wurtzite-phase GaN in which phosphorus occupies 8.33% of the anion positions, fully relaxed Ga48P4N44 supercell | r2SCAN+rVV10 (remark: this method missed its lab check) | εxx^∞ (x ⊥ c) 5.84 | high-frequency dielectric constant parallel to the c axis 6.14